First-principles data

C₅H₁₀ErNO₈ [P2₁] was studied in r2SCAN+rVV10 shifted to the HSE06 gap (remark: 4f levels left out), where its direct-transition absorption onset at α = 1 × 10⁴ cm⁻¹ equals 6.57 eV, its calculated absorption onset relative to the band gap equals 0.13 eV, its direct-transition absorption onset at α = 10 × 10⁴ cm⁻¹ equals 6.96 eV, its direct-transition absorption coefficient α(589 nm) equals 0.00 per μm and its ideal solar cell efficiency η (thickness L = 0.5 μm, direct absorption) equals 0.0 %.

C11H11NO5 [P-1] was studied in r2SCAN+rVV10 shifted to the HSE06 gap, where its direct-transition absorption onset at α = 1 × 10⁴ cm⁻¹ equals 3.83 eV, its calculated absorption onset relative to the band gap equals 0.06 eV, its direct-transition absorption onset at α = 10 × 10⁴ cm⁻¹ equals 3.83 eV, its direct-transition absorption coefficient α(589 nm) equals 0.00 per μm and its ideal solar cell efficiency η (thickness L = 0.5 μm, direct absorption) equals 0.2 %.

orthorhombic NaNH₂ was studied in r2SCAN shifted to the HSE06 gap, where its direct-transition absorption onset at α = 1 × 10⁴ cm⁻¹ equals 3.35 eV, its calculated absorption onset relative to the band gap equals 0.03 eV, its direct-transition absorption onset at α = 10 × 10⁴ cm⁻¹ equals 5.33 eV, its direct-transition absorption coefficient α(589 nm) equals 0.00 per μm and its ideal solar cell efficiency η (thickness L = 0.5 μm, direct absorption) equals 1.9 %.

Within r2SCAN+rVV10 shifted to the HSE06 gap, ordered Rb₀.₃₇₅K₀.₅Na₀.₁₂₅Br [R3̄m] is found to have a direct-transition absorption onset at α = 1 × 10⁴ cm⁻¹ of 5.47 eV, a calculated absorption onset relative to the band gap of 0.01 eV, a direct-transition absorption onset at α = 10 × 10⁴ cm⁻¹ of 6.26 eV, a direct-transition absorption coefficient α(589 nm) of 0.00 per μm and an ideal solar cell efficiency η (thickness L = 0.5 μm, direct absorption) of 0.0 %.